Calculated properties

Mg2CdZnSeS3 in Cm; GGA-PBEsol; static k value 8.3
AlB2As3 in I-4m2, at 10 GPa; r²SCAN; unit-cell parameter a 3.464 Å; length of lattice vector c 15.32 Å; calculated density 4.937 g/cc; average distance from each atom to its closest neighbor 2.113 Å; shortest Al–X distance (X in the first shell) 2.331 Å; maximum first-shell Al–neighbour separation r_max 2.331 Å
GeSnS2 in C2/m; GGA-PBEsol; frequency of the lowest Γ-point optical mode (negative values denote imaginary frequencies) -60.91 cm⁻¹
Mg2AuGaSe4 in I-42m, at 6 GPa; MN15; theoretical min. direct gap 3.661 eV
tetragonal Rb2CrF5 in P4/mmm; r²SCAN; total magnetic moment per atom 0.00 μ_B/atom
tetragonal GaBP2 in P-4m2, +0.5% uniaxial deformation along [001]; HSE06; theoretical min. direct gap 1.531 eV
trigonal BGa3P3Sb in P3m1; r²SCAN; heat of formation -0.12 eV per atom
tetragonal YGa2AlN4 in I-4, keeping the ScGa2AlN4 lattice; r²SCAN; static k value 10.3
In2Al2PSb3 in R3m, -3% biaxial strain in the (0001) plane; GGA-PBEsol; average volume per atom 28.2 A^3/atom
tetragonal Al8Ge in I4/mmm; PBEsol+D3(BJ); N(E) within ~0.2 eV of EF 0.402 states/eV per atom
tetragonal Ti3Pd2 in I4/mmm; GGA-PBEsol; single-crystal elastic constant C33 182.0 GPa; single-crystal elastic constant C44 82.89 GPa; Drude plasma energy ħω_p averaged over directions 3.714 eV; free-carrier plasma energy in the ab plane 4.102 eV; Drude ħω_p (c-axis component) 2.780 eV; bulk resistivity × MFP, directional mean 10.20 10⁻¹⁶ Ω m²
monoclinic RuAl3 in C2/c; GGA-PBEsol; N(E) within ~0.2 eV of EF 0.696 states/eV per atom